Calculated properties

ordered Pd2PtAl0.5In0.5 (space group #139)
functional: r²SCAN
E_f: -0.5 eV atom⁻¹

Cu2HfS3 (space group #11)
functional: rev-vdW-DF2
remark: doubtful: it includes the strain energy of another functional's geometry
E_f: -1.0 eV atom⁻¹